Calculated properties

Calculations on sulfur substituting for oxygen in ordered Hf0.5Zr0.5O2 (space group Pc, #7) (O site, CN = 2 Hf + 2 Zr, ⟨d⟩ = 2.19 Å, M = 0 μB (q = +4) and 1 μB (q = +3), metastable geometry for q = +3) with HISS (remark: it has rearranged away from the named sites; one charge is never the lowest (negative U); one vibration describes it poorly; an unsure charge correction; such values missed their lab check) yield a Huang–Rhys factor S for relaxation in charge state +4 from the geometry of charge state +3 of 74, a 1D effective phonon energy ħΩ, charge +4, +4/+3 CCD of 42 meV, a Huang–Rhys factor S for relaxation in charge state +3 from the geometry of charge state +4 of 63 and a 1D effective phonon energy ħΩ, charge +3, +4/+3 CCD of 32 meV. Calculations on N on O's site next to interstitial H in α-quartz SiO2 (space group P3221) (net spin 1 μB at charge -1 and 0 μB at charge -2, in a metastable form at charge -2) with HSE (remark: one charge is never the lowest (negative U); the pair isn't bound at some charges; one vibration describes it poorly; such values missed their lab check) yield a Huang–Rhys factor S for relaxation in charge state -1 from the geometry of charge state -2 of 22, a 1D effective phonon energy ħΩ, charge -1, -1/-2 CCD of 107 meV, a 1D effective phonon energy ħΩ, charge -2, -1/-2 CCD of 57 meV and a photoluminescence linewidth at 0 K for recombination of a valence-band hole with the defect in charge state -2 of 0.60 eV.